Calculated properties

| compound | case | theory | remark | result |
|---|---|---|---|---|
| β-Si3N4 (0001) surface without adsorbates | surface Si atom (bonded to 3 N and H; 0.4 Å below the adsorbate-free surface's top heavy atom) beside intact adsorbed Sn(NMe2)4, adsorbed at an areal density of 0.67/nm² | r2SCAN ΔSCF on r2SCAN+rVV10 geometries | its lab check passed, but had no case like this; the surface is metastable, as it has a lower form | Si 2p3/2 core-level binding energy (CLBE, from the surface's pre-adsorption vacuum level, aligned to one measured peak) 106.64 eV; XPS chemical shift of Si 2p3/2 from the substrate component -0.17 eV; Si 2p3/2 BE shift from the substrate line (initial-state part only) 0.17 eV; final-state contribution to the Si 2p3/2 core-level shift relative to the substrate peak -0.34 eV |
| HfO2 (amorphous, 6.7 surface OH per nm²) | Si atom (bonded to 4 Br, and to 2 O of the surface) of intact adsorbed SiBr4, adsorbed at an areal density of 0.84/nm² | HSE06 ΔSCF on r2SCAN+rVV10 geometries | its lab check passed, but had no case like this; one small patch, and a learned potential made the glass; at best metastable, as a reacted form is lower | Si 2p3/2 core-level binding energy (CLBE, from the surface's pre-adsorption vacuum level, aligned to one measured peak) 107.59 eV |
| (100)-oriented Si0.5Ge0.5 with a bare surface (tilted dimers, p(2×2) superstructure) | Si atom (bonded to 2 H and 2 I) of intact adsorbed SiH2I2, adsorbed at an areal density of 0.82/nm² | r2SCAN ΔSCF on r2SCAN+rVV10 geometries | its lab check passed, but had no case like this; one random arrangement of the alloy; at best metastable, as a reacted form is lower; less sure, as electrons probably drifted into a level that the hole pulls down | Si 2p3/2 core-level binding energy (CLBE, from the surface's pre-adsorption vacuum level, aligned to one measured peak) 106.84 eV; XPS chemical shift of Si 2p3/2 from the substrate component 2.63 eV; final-state contribution to the Si 2p3/2 core-level shift relative to the substrate peak 0.76 eV |
| silanol-terminated SiO2 (α-cristobalite, (101) face) with 4.9 single ≡Si–OH sites per nm² | Si atom (in a molecule with no bond to the surface; bonded to H, 2 O and C) of intact adsorbed SiHMe(OEt)2, adsorbed at an areal density of 0.61/nm² | PBEsol ΔSCF on r2SCAN+rVV10 geometries | its lab check passed, but had no case like this | Si 2p3/2 core-level binding energy (CLBE, from the surface's pre-adsorption vacuum level, aligned to one measured peak) 107.45 eV; XPS chemical shift of Si 2p3/2 from the substrate component -0.95 eV |
| clean GaN(10-10) | Si atom (in H2ISi; bonded to 2 H and I, and to N of the surface) of reacted SiH2I2 (split into H2ISi (on Ga and N) and I (on Ga)), adsorbed at an areal density of 1.01/nm² | HSE06 ΔSCF on r2SCAN+rVV10 geometries | its lab check passed, but had no case like this; other products may be lower | Si 2p3/2 core-level binding energy (CLBE, from the surface's pre-adsorption vacuum level, aligned to one measured peak) 106.52 eV |
| H/Ru(0001) (1 ML, fcc hollow) | Si atom (in a molecule with no bond to the surface; bonded to N and 3 C) of intact adsorbed SiMe3(NMe2), adsorbed at an areal density of 0.99/nm² | r2SCAN ΔSCF on r2SCAN+rVV10 geometries | its lab check passed, but had no case like this; the hole is probably overscreened in this small cell | Si 2p3/2 core-level binding energy relative to EF (calibrated against one experimental peak) 100.17 eV |
| Si(111)-2×2 with adatoms plus rest atoms, clean | surface Si atom (bonded to 3 Si, and to Cl of the adsorbate; 0.2 Å above the adsorbate-free surface's top heavy atom) beside reacted SiH2Cl2 (split into ClH2Si (on Si) and Cl (on Si)), adsorbed at an areal density of 0.65/nm² | PBEsol ΔSCF on r2SCAN+rVV10 geometries | its lab check passed, but had no case like this; the real surface's full reconstruction is left out; other products may be lower | Si 2p3/2 core-level binding energy (CLBE, from the surface's pre-adsorption vacuum level, aligned to one measured peak) 105.15 eV; XPS chemical shift of Si 2p3/2 from the substrate component 0.92 eV |
| adsorbate-free Rh (111) facet | Si atom (bonded to H and 3 Cl) of intact adsorbed SiHCl3, adsorbed at an areal density of 1.01/nm² | RPBE ΔSCF on r2SCAN+rVV10 geometries | its lab check passed, but had no case like this; at best metastable, as a reacted form is lower | Si 2p3/2 core-level binding energy relative to EF (calibrated against one experimental peak) 102.84 eV |